Computed values

When vacancy-assisted diffusion of substitutional Se on As sites in gallium(III) arsenide (GaAs) (path: the lowest for long-range travel, charge +2) is calculated with DFT-HSE06 (remark: the pair may not be bound; a rival form or path lies close; the same calculation in r2SCAN missed its lab check), the migration volume (positive if pressure raises the barrier) is 9.1 Å³, the slope of the migration barrier with tensile biaxial strain in the (001) plane (minimum over orientations) is -148 meV/%, the slope of the migration barrier with tensile biaxial strain in the (001) plane (maximum over orientations) is 120 meV/%, the slope of the migration barrier with tensile strain under uniaxial stress along [110] (minimum over orientations) is -107 meV/% and the slope of the migration barrier with tensile strain under uniaxial stress along [110] (maximum over orientations) is 66 meV/%.
When a N atom occupying an O lattice site next to a Hf atom occupying a Si lattice site in alpha-quartz silicon dioxide (P3221) (charge +1, spin 1, about C1 symmetry, nucleus: O with 2 Si at 1.60 to 1.62 Å, 2.62 Å from the atom with the most spin) is calculated with PBEsol on HSE06 geometries, the isotropic ¹⁷O hyperfine coupling a is -9.35 MHz, the axial ¹⁷O hyperfine coupling b (A∥ = a + 2b) is -3.27 MHz, the quadrupole coupling eQVzz/h of ¹⁷O is -4.71 MHz and the net spin on the atom (in its Voronoi cell) is 0.048 electrons.